formula, case, method, remark, result
Pd at the fcc Cu Σ9 (221)[1-10] symmetric tilt GB, "Cu-site substitution at the site of greatest compression, GB area per solute 0.77 nm²", r2SCAN, this method missed its lab check, segregation energy relative to a substitutional site in bulk Cu (negative = favorable segregation) 0.03 eV
Mn at the Cu/TiN coincidence phase boundary with (111) planes facing each other and Ti-terminated TiN, "A = 0.66 nm² per solute, coincidence lattice of 4:3 surface meshes, azimuthal rotation 30°, TiN strained by -2.4% and -2.4%", r2SCAN, "not checked against measurements; an idealized interface, with no sites tried inside the TiN", energy change on moving the solute from a substitutional site in bulk Cu to the most stable segregation site 0.00 eV
magnesium at the coincidence-lattice interface of copper (111) with the nitrogen-terminated (0001) face of WC-type TaN, "substitutional on Cu (2.9 Å from the interface plane, one solute per 0.66 nm²), 4:3 commensurate cells, misorientation 30°, TaN strains -0.6% and -0.6%", r2SCAN, "not checked against measurements; an idealized interface, with no sites tried inside the TaN", segregation energy relative to a substitutional site in bulk Cu (negative = favorable segregation) 0.00 eV
In at the coincidence interface of Cu(111) with Si-terminated 3C-SiC(111), "substituting for Cu 1.2 Å from the interface plane, one solute atom per 0.72 nm², matched at 13:9 surface cells, rotated by 13.9°, SiC strained by -1.4% and -1.4%", r2SCAN, "not checked against measurements; an idealized interface, with no sites tried inside the SiC", segregation energy relative to a substitutional site in bulk Cu (negative = favorable segregation) 0.00 eV